ωB97M-V//r²SCAN+rVV10 predicts that the reaction LaI* + Cl* + HI(g) → LaI2* + HCl(g) at a top La atom (originally bonded to 8 Cl) on (101̄0) LaCl₃ surface (surface area of 1.96 nm² per cell) (remark: not checked against measurements) has a reaction energy of ligand uptake of -0.05 eV. ωB97M-V//r²SCAN+rVV10 predicts that the reaction Al* + NMe3(g) → Al(NMe3)* at a top Al atom (originally bonded to 6 F) on α-AlF3(01-12) at its sixfold site (1.92 nm² cell) (remark: not checked against measurements; a state may be metastable) has a reaction energy of ligand uptake of -1.72 eV. HSE06-D3(BJ)//r²SCAN+rVV10 predicts that the reaction Cu* + PMe3(g) → Cu(PMe3)* at a top Cu atom (originally bonded to 3 Br) on (110) CuBr surface (surface area of 1.78 nm² per cell) (remark: not checked against measurements; the whole slab distorted, so it may not be the real surface) has a reaction energy of ligand uptake of -1.58 eV. RPBE//r²SCAN+rVV10 predicts that the reaction Zr* + F* + SiI4(g) → ZrI* + SiFI3(g) at the added Zr atom (originally bonded to 6 F) on β-ZrF₄(100) + 1 ZrF₄ unit (surface area of 1.54 nm² per cell) (remark: not checked against measurements) has a reaction energy of ligand uptake of -0.02 eV. rev-vdW-DF2//r²SCAN+rVV10 predicts that the reaction Cu(SMe2)* + SMe2(g) → Cu(SMe2)2* at a top Cu atom (originally bonded to 4 Cl) on CuCl2(001) (1.67 nm² cell) (remark: not checked against measurements; a lower magnetic state may exist; a state may be metastable; its electronic state is in doubt) has a reaction energy of ligand uptake of -0.38 eV. rev-vdW-DF2//r²SCAN+rVV10 predicts that the reaction Sc(PEt3)* + PEt3(g) → Sc(PEt3)2* at a top Sc atom (originally bonded to 5 F) on fivefold site on the (100) surface of ScF₃ (surface area of 1.62 nm² per cell) (remark: not checked against measurements; a state may be metastable; includes a rearrangement of the surface) has a reaction energy of ligand uptake of 0.73 eV. r²SCAN+rVV10 gives the reaction Ga* + F* + HNMe2(g) → Ga(NMe2)* + HF(g) at a top Ga atom (originally bonded to 6 F) on GaF₃(011̄2) (6-fold coordinated site) (surface area of 2.01 nm² per cell) (remark: not checked against measurements; a state may be metastable) a reaction energy of ligand uptake of 0.20 eV. RPBE//r²SCAN+rVV10 predicts that the reaction Sn(OH)* + F* + H2O(g) → Sn(OH)2* + HF(g) at a top Sn atom (originally bonded to 6 F) on SnF4(001) (1.65 nm² cell) (remark: not checked against measurements) has a reaction energy of ligand uptake of 0.15 eV. rev-vdW-DF2//r²SCAN+rVV10 gives the reaction Ga* + F* + Si(CH3)3(OCH3)(g) → Ga(OCH3)* + SiF(CH3)3(g) at a top Ga atom (originally bonded to 3 N and 3 F) on GaN(0001) with three F for every four top Ga atoms (surface area of 1.40 nm² per cell) (remark: not checked against measurements; the polar slab has an unscreened field) a reaction energy of ligand uptake of -0.84 eV. RPBE//r²SCAN+rVV10 predicts that the reaction Ti(CH3COO)3* + CH3COOH(g) → Ti(CH3COO)4* + H* (on O) at a top Ti atom (originally bonded to 5 O) on bare anatase TiO2(101) (1.55 nm² cell) (remark: not checked against measurements; a state may be metastable; the last uptake includes an O atom's return to its site) has a reaction energy of ligand uptake of -0.57 eV.